Computed values

According to PET-OMat-S+D3(BJ) (machine-learned potential), Al3GaSb2Bi2 (space group C2) has a bulk modulus of 47 GPa.
According to PET-OMat-S (machine-learned potential), Ge7C (space group P-43m) has a bulk modulus of 70 GPa.
According to PET-OMat-S (machine-learned potential), MgZn4SeTe4 (space group Imm2) has a bulk modulus of 42 GPa.
According to PET-OMat-S (machine-learned potential), SnGe2Si3N8 (space group Pm) has a bulk modulus of 164 GPa.
At the PET-OMat-S+D3(BJ) (machine-learned potential) level, Cd8Zn3HgS2Se10 (space group P1) shows a bulk modulus of 53 GPa.
At the SevenNet-0 (machine-learned potential) level, Co2Pt3Ni (space group C2/m) shows a bulk modulus of 228 GPa.
At the SevenNet-l3i5+D3(BJ) (machine-learned potential) level, K2AgAuO4 (space group P-1) shows a bulk modulus of 54 GPa.
According to DFT-PBEsol, Y2Al3SnSi (space group Cm) has a bulk modulus of 81 GPa.
At the PET-OMat-S (machine-learned potential) level, Cs2HfTiBr6 (space group P-3m1) shows a bulk modulus of 13 GPa.
At the DFT-PBE level, Sc3Al2GaN6 (space group C2/m) shows a bulk modulus of 213 GPa.
At the PBE+D3(BJ) level, InAlAsSb (space group Pmm2) shows a bulk modulus of 54 GPa.
According to Stillinger-Weber (force field), Zn12SeSTe10 (space group P1) has a bulk modulus of 63 GPa.
At the r2SCAN+rVV10 level, MgSiAsP (space group I212121) shows a bulk modulus of 73 GPa.
At the PBE+D3 level, Ge2SnSiO8 (space group Pmmm) shows a bulk modulus of 203 GPa.
According to PET-OMat-S (machine-learned potential), In3Ga4AlN8 (space group Pm) has a bulk modulus of 147 GPa.
At the MACE-MPA-0 (machine-learned potential) level, Cd3AlGaSnO8 (space group Cm) shows a bulk modulus of 135 GPa.
According to MACE-MPA-0 (machine-learned potential), CaMg9Fe2 (space group P6/mmm) has a bulk modulus of 35 GPa.
According to DFT (LDA), GeSb2Se2Te2 (space group R3m) has a bulk modulus of 46 GPa.
According to GFN1-xTB (tight binding), Bi3Te2Se (space group P3m1) has a bulk modulus of 73 GPa.
At the MACE-MPA-0 (machine-learned potential) level, Si3GeO8 (space group C2) shows a bulk modulus of 16 GPa.
According to SevenNet-l3i5 (machine-learned potential), In2Ga3As3Sb2 (space group R3m) has a bulk modulus of 44 GPa.
According to PET-OMat-S (machine-learned potential), ScIn5Y2N8 (space group Pm) has a bulk modulus of 158 GPa.
At the EAM (force field) level, PdNi5 (space group C2/m) shows a bulk modulus of 169 GPa.
According to MACE-MPA-0 (machine-learned potential), In2AlGaO6 (space group R3) has a bulk modulus of 180 GPa.